Calculations on C2H6S2 (P2_1/c, No. 14) with evGW0 yield a theoretical band gap of 6.7 eV.
With r2SCAN+rVV10, we obtain for the (0001) surface of Bi3SeS2 (P-3m1) a surface energy γ of 0.1 J/m2.
With HSE06, we obtain for cryolite-type trisodium hexahydroaluminate a theoretical E_g^dir of 4.11 eV.
Calculations on the tetragonal sodium thiophosphate(1 1 0) surface with r2SCAN+rVV10 yield a surface energy γ of 0.5 J/m2.